We ran MACE-MPA-0 (machine-learned potential) on MgZn4O5 (space group C2/m) and found that its formation enthalpy is -1.7 eV/atom.

We ran HSE06 on AuPdSn (space group F$\bar{4}$3m, #216) and found that its formation enthalpy is -0.2 eV/atom.

We ran PBEsol+D3(BJ)-ATM on RbKNa$_{2}$Se$_{2}$ (space group P4mm, #99) and found that its stiffness matrix element C13 is 19.17 GPa, its stiffness matrix element C33 is 39.84 GPa, its stiffness matrix element C44 is 10.38 GPa, its polycrystalline Poisson's ratio ν (Hill average) is 0.286, its isotropic aggregate V$_{P}$ is 3.572 km/s and its transverse sound velocity v$_{t}$ of the polycrystalline aggregate is 1.955 km/s.

When iron tetrafluoride (space group Cmmm, #65) (+0.75% strain applied along the [100] axis) is calculated with LC-ωPBE (remark: not the ground state), the theoretical bandgap energy is 8.2 eV.

We ran BLYP on AgPdSn2 (space group P4/mmm) and found that its formation enthalpy is 0.0 eV/atom.

We ran r2SCAN+rVV10 on Ti$_{3}$TaNi$_{2}$ (space group Fmm2, #42) (constrained to the Zr$_{3}$TaNi$_{2}$ lattice) and found that its density of states N(E) averaged over approximately E$_{F}$ ± 0.2 eV is 1.345 states/eV per atom.

When TiFe$_{4}$Au (space group F$\bar{4}$3m, #216) is calculated with MACE-MPA-0 (machine-learned potential), the average volume per atom is 13 Å^3/atom.

When Ge$_{9}$C (space group R3m, #160) (-1.6% strain applied along the [0001] axis) is calculated with r²SCAN, the density of states N(E) averaged over approximately E$_{F}$ ± 0.2 eV is 0.066 states/eV per atom, the E$_{strained}$ − E$_{unstrained}$ is 2.982 meV per atom and the applied uniaxial stress (σ > 0 for tension) is -2.883 GPa.

We ran PBEsol on InGa2PAs2 (space group I-4m2) and found that its average volume per atom is 23 Å^3/atom.

When Rb$_{2}$HgF$_{6}$ (space group Fm$\bar{3}$m, #225) is calculated with HISS (remark: doubtful: a missing or small moment may come from starting with too little spin, or none), the density of states N(E) averaged over approximately E$_{F}$ ± 0.2 eV is 1.002 states/eV per atom.

When ZrZnGa2 (space group P4/mmm) is calculated with SevenNet-l3i5 (machine-learned potential), the lowest optical phonon frequency at Γ (imaginary shown as negative) is 97.63 cm^-1.

When Zr2AuZn (space group P4/mmm) is calculated with TPSS, the density of states N(E) averaged over approximately E$_{F}$ ± 0.2 eV is 0.961 states/eV per atom and the Fermi velocity averaged over the Fermi surface is 3.422 10⁵ m/s.

We ran MACE-MPA-0 (machine-learned potential) on ruthenium monosilicide (space group Pnma, #62) and found that its lowest optical phonon frequency at Γ (imaginary shown as negative) is 107.4 cm^-1.

When Cu$_{3}$VS$_{3}$Se (space group R3m, #160) is calculated with PBEsol, the average volume per atom is 19 Å^3/atom.

We ran r²SCAN on Cr$_{3}$Al (space group Pm$\bar{3}$n, #223) (constrained to the Cr$_{3}$Si lattice) and found that its density of states N(E) averaged over approximately E$_{F}$ ± 0.2 eV is 0.636 states/eV per atom and its max. atomic spin moment m$_{s}$ is 0.000 Bohr magnetons.

When BaGa₂NiRh (space group I4̄m2, no. 119) is calculated with HSE06, the theoretical bandgap energy is 0.0 eV.

We ran r2SCAN-L on K2SeI4 (space group I4/mmm) (+2.25% shear strain between [001] and [110]) and found that its E$_{strained}$ − E$_{unstrained}$ is 0.266 meV per atom and its σ$_{shear}$ is 0.085 GPa.

We ran PBEsol on SnGeSSe (space group R3m) (+4.5% biaxial strain in the (0001) plane, other dimensions held) (remark: doubtful: it relaxed to a cell whose proportions differ from the given one's by over 8%) and found that its E$_{strained}$ − E$_{unstrained}$ is 33.41 meV per atom and its average in-plane stress (tensile positive) is 4.887 GPa.

We ran HSE06 on Heusler NbCo2Al (space group Fm-3m) (+1.6% biaxial strain in the (001) plane) (remark: without LO-TO splitting) and found that its highest optical phonon frequency at Γ is 316 cm^-1.

We ran LDA on ordered Cd$_{0.25}$Hg$_{0.75}$Te (space group I$\bar{4}$2m, #121) (at 3 GPa) and found that its theoretical bandgap energy is 0.0 eV.

We ran PET-OMat-S (machine-learned potential) on KGeAs (space group P3m1) and found that its bulk modulus B$_{0}$ is 28 GPa.

When GaAl$_{4}$PAs$_{4}$ (space group Imm2, #44) (at 6 GPa) is calculated with r²SCAN, the theoretical minimum vertical band gap is 1.769 eV.

When IrAlF$_{6}$ (space group R$\bar{3}$, #148) is calculated with HSE06, the bulk modulus B$_{0}$ is 44 GPa.

When BiSbAs$_{2}$ (space group R3m, #160) (-1% strain applied along the [1$\bar{1}$00] axis) is calculated with LDA (remark: doubtful), the Fermi velocity averaged over the Fermi surface is 5.466 10⁵ m/s.